Calculations on the gas-phase reaction Rh(C5Me5)(CO)2 → Rh(CO)2 + C5Me5 with r²SCAN-D4//PBE0-D3(BJ) (remark: not checked against measurements) yield a DH_298 (bond dissociation enthalpy) of 350.3 kJ mol⁻¹.